| Formula | Space group | System | Method | Remark | Result |
|---|---|---|---|---|---|
| L12 Co3V | - | - | LDA | - | density of states within about 0.4 eV of the Fermi energy 1.057 states/eV per atom |
| SnGe2 | I-4m2 | - | optPBE-vdW | - | density of states within about 0.4 eV of the Fermi energy 0.079 states/eV per atom |
| Nb2CN | P-6m2 | N_C[0], 32-atom simulation cell | LAK | - | density of states within about 0.4 eV of the Fermi energy 0.360 states/eV per atom |
| Ga2IrHf5 | Fmmm | Zr_Hf (6-fold site), 1 in every 20 substituted | r2SCAN+SOC | - | density of states within about 0.4 eV of the Fermi energy 0.955 states/eV per atom |
| Al3Ga4ZnCa2 | P-4m2 | Ga_i[0], 30-atom simulation cell | r2SCAN | - | density of states within about 0.4 eV of the Fermi energy 0.243 states/eV per atom |
| Zn5Rh6B | Immm | - | HSE06 | - | density of states within about 0.4 eV of the Fermi energy 0.341 states/eV per atom |
| Co5TaTi6 | Immm | V_Ti[0] (next to 7 Co, 1 Ta and 6 Ti), 24-atom simulation cell | SOGGA | - | density of states within about 0.4 eV of the Fermi energy 1.041 states/eV per atom; spin polarisation near the Fermi level 2.97 %; maximum local spin moment 0.370 μB |
| Hg2Rh | P4/mmm | V_Hg[0], 24-atom simulation cell | HSE06 | - | density of states within about 0.4 eV of the Fermi energy 0.351 states/eV per atom |
| BiAg2BaP | P4/nmm | Au_Ag (4-fold site), 1 in every 16 substituted | r2SCAN | - | density of states within about 0.4 eV of the Fermi energy 0.238 states/eV per atom |
| K3Mn2O8 | R-3m | neutral O vacancy (2-fold site), 26-atom cell | r2SCAN+rVV10 | - | density of states within about 0.4 eV of the Fermi energy 0.387 states/eV per atom; spin polarisation near the Fermi level 98.03 %; total magnetic moment per cell 4 μB; maximum local spin moment 1.819 μB |
| VMo3S3Te5 | P1 | Va_Te[0] (site 4 of 5), 24-atom simulation cell | LDA | doubtful: the average over energy may be far from the value at the Fermi level itself, and can even change the other way | density of states within about 0.4 eV of the Fermi energy 0.299 states/eV per atom |
| AuBaP | P-3m1 | - | TM | - | density of states within about 0.4 eV of the Fermi energy 0.184 states/eV per atom |
| TaW2Mo2Si10 | I4/mmm | Sb substituting for Si (next to 1 Mo, 5 Si and 4 W), 10% Sb | HSE06 | - | density of states within about 0.4 eV of the Fermi energy 0.194 states/eV per atom |
| MoTa4S10 | R3m | - | rVV10 | - | density of states within about 0.4 eV of the Fermi energy 0.532 states/eV per atom |
| AuCuO2 | P6_3/mmc | S_O, 1 in every 16 substituted | r2SCAN | - | density of states within about 0.4 eV of the Fermi energy 0.376 states/eV per atom; spin polarisation near the Fermi level -7.97 %; total magnetic moment per cell 12.91 μB; maximum local spin moment 0.902 μB |
| Sn2Al3CoSc3 | P31m | Sn_Sc[0], 27-atom simulation cell | PBEsol | - | density of states within about 0.4 eV of the Fermi energy 0.451 states/eV per atom |
| InGa3N2As2 | Pm | neutral As vacancy (next to 4 Ga), 32-atom cell | r2SCAN+SOC | - | density of states within about 0.4 eV of the Fermi energy 0.088 states/eV per atom |
| AlCu2Pt | C2/m | Cu_Pt[0], 36-atom simulation cell | TASK | - | density of states within about 0.4 eV of the Fermi energy 0.278 states/eV per atom |
| Pd2Ti | I4/mmm | Ge_Pd, 1 in every 18 substituted | HISS | - | density of states within about 0.4 eV of the Fermi energy 0.316 states/eV per atom |
| Cu4RhTi | F-43m | Nb_Ti, 1 in every 4 substituted | HSE06 | - | density of states within about 0.4 eV of the Fermi energy 0.459 states/eV per atom |
| SrCaBi6 | P4/mmm | In substituting for Bi (next to 8 Bi and 4 Sr), 1 in 24 | LAK | doubtful | density of states within about 0.4 eV of the Fermi energy 0.486 states/eV per atom |
| VCrPd6 | P4/mmm | Ni substituting for Pd (next to 4 Cr and 8 Pd), 1 in 24 | PBEsol | - | density of states within about 0.4 eV of the Fermi energy 1.046 states/eV per atom; spin polarisation near the Fermi level 58.14 %; total magnetic moment per cell 14.22 μB; maximum local spin moment 3.039 μB |
| Ti6C2O | P4_2/mnm | - | PBEsol | - | density of states within about 0.4 eV of the Fermi energy 0.573 states/eV per atom |
| WV6Ge | Amm2 | Ge_V[0] (site 3 of 4), 32-atom simulation cell | AM05 | - | density of states within about 0.4 eV of the Fermi energy 1.004 states/eV per atom |